Simulation summary

At the r2SCAN+rVV10 level, BaCo2In9 [P6/mmm] shows a modulus of elasticity in shear of 39 GPa and an elastic modulus of 98 GPa. At the r2SCAN+rVV10 level, Ag2In2Te3Se [No. 5] shows a modulus of elasticity in shear of 13 GPa and an elastic modulus of 37 GPa. At the r2SCAN meta-GGA level, intermetallic ScHfSn [No. 194] shows a modulus of elasticity in shear of 49 GPa and an elastic modulus of 126 GPa. At the r2SCAN+rVV10 level, Sc5AsSe4 [No. 71] shows a modulus of elasticity in shear of 50 GPa and an elastic modulus of 128 GPa. According to r2SCAN+rVV10, RbSnBr3 (rubidium tin bromide) [No. 62] has a modulus of elasticity in shear of 9 GPa and an elastic modulus of 23 GPa. At the r2SCAN meta-GGA level, Ni2O3 [R-3c] shows a modulus of elasticity in shear of 86 GPa and an elastic modulus of 229 GPa. According to r2SCAN meta-GGA, intermetallic NdIr2Al2 [No. 129] has a modulus of elasticity in shear of 46 GPa and an elastic modulus of 126 GPa. At the r2SCAN meta-GGA level, ordered IrSn0.0625Si0.9375 [No. 8] shows a modulus of elasticity in shear of 90 GPa and an elastic modulus of 237 GPa. According to GGA-PBEsol, Zr2O (zirconium oxide) [No. 149] has a modulus of elasticity in shear of 85 GPa and an elastic modulus of 218 GPa. At the r2SCAN+rVV10 level, Tl6Si2O7 [No. 147] shows a modulus of elasticity in shear of 14 GPa and an elastic modulus of 35 GPa. At the r2SCAN meta-GGA level, intermetallic Mo16Ni31Os [No. 42] shows a modulus of elasticity in shear of 102 GPa and an elastic modulus of 271 GPa. According to r2SCAN meta-GGA, NbIr5 [Cmmm] has a modulus of elasticity in shear of 209 GPa and an elastic modulus of 521 GPa. At the r2SCAN meta-GGA level, K2Nb5O9 [P4/mmm] shows a modulus of elasticity in shear of 109 GPa and an elastic modulus of 276 GPa. At the r2SCAN meta-GGA level, intermetallic HfRhBi [No. 216] shows a modulus of elasticity in shear of 57 GPa and an elastic modulus of 150 GPa. According to r2SCAN meta-GGA, CoNi2B (cobalt nickel boride) [No. 62] has a modulus of elasticity in shear of 88 GPa and an elastic modulus of 236 GPa. At the r2SCAN+rVV10 level, intermetallic Sm2Au2Cd [No. 127] shows a modulus of elasticity in shear of 27 GPa and an elastic modulus of 73 GPa.